DFT results

Hf2CSi [P63/mmc, no. 194] | HSE12 | single-crystal elastic constant C33: 331.3 GPa | single-crystal elastic constant C44: 132.9 GPa | VRH Poisson's ratio: 0.220 | polycrystalline longitudinal sound velocity: 5.603 km/s | transverse sound velocity v_t of the polycrystalline aggregate: 3.357 km/s | Debye temperature from elastic constants: 444.3 K
ScFeCo2C [P4/mmm] | LDA | net magnetization: 0.05 Bohr magnetons per atom
ordered MoSi0.5Ge0.5 [Cmmm, no. 65], on the lattice of Ti2SiGe | r²SCAN | mean nearest-neighbor separation: 2.590 Å | average Mo-site bond length (12 nearest neighbors): 2.798 Å
karrooite (magnesium dititanate) | mBEEF | enthalpy of formation: -3.31 eV per atom [lab value: formation enthalpy -2509.3 kJ/mol, or -3.251 eV/atom (298 K, solution calorimetry)]
BeCu2I4 [I-42m] | SCAN (remark: doubtful: it includes the strain energy of another functional's geometry) | enthalpy of formation: -0.51 eV per atom
Mn3FeB2 [Fmm2, no. 42], +2% biaxial strain in the (001) plane, other dimensions held | r²SCAN | mean nearest-neighbor separation: 2.131 Å | minimum first-shell coordination distance d_min of Mn: 2.168 Å | longest Mn bond length in the first coordination shell: 2.723 Å
PtK2S2 [Cmc21, no. 36] | LDA | electron band mass: 0.70 m_0
ordered Cd0.2Hg0.8Se0.6Te0.4 [Imm2, no. 44], +1.6% biaxial strain in the (001) plane, other dimensions held | r²SCAN | mean nearest-neighbor separation: 2.748 Å | minimum first-shell coordination distance d_min of Cd: 2.710 Å | longest Cd bond length in the first coordination shell: 2.846 Å
carborundum (SiC) [P3m1, no. 156], +3% uniaxial strain along [11-20] | HSE06 | mean strain normal to the load axis: -0.446 %
ordered Mg0.25Hg0.75Te [P-43m, no. 215] | WC | volume per atom: 34.6 A^3/atom
B2 CoAl [Pm-3m], +3% biaxial strain in the (111) plane | HSE03 | electronic density of states near the Fermi level (within about 0.2 eV): 0.244 states/eV per atom | ⟨v_F⟩: 3.264 10⁵ m/s | E_strained − E_unstrained: 27.86 meV atom⁻¹ | average in-plane stress (tensile positive): 12.63 GPa
SnInF5 [Immm, no. 71] | r²SCAN+SOC (remark: doubtful) | directionally averaged hole effective mass (harmonic mean): 1.936 m_0
Mg5AsP7 [Cm, no. 8] | mTASK | electron band mass: 0.31 m_0
ZrVRu2 [Fm-3m] | MACE-MPA-0 (machine-learned potential) | lowest zone-centre optic mode frequency (negative when imaginary): 116.2 1/cm
PtAuBi3 [P21/m], on the lattice of NiAuBi3 | GGA-PBEsol | lowest zone-centre optic mode frequency (negative when imaginary): 32.88 1/cm
ordered ZnSe0.4Te0.6 [R3m, no. 160] | Stillinger-Weber (force field) | shear modulus (VRH average): 28.04 GPa | isotropic Young's modulus in the Voigt–Reuss–Hill (VRH) scheme: 74.17 GPa | single-crystal elastic constant C11: 121.8 GPa | single-crystal elastic constant C12: 57.32 GPa | single-crystal elastic constant C13: 44.00 GPa | single-crystal elastic constant C33: 99.34 GPa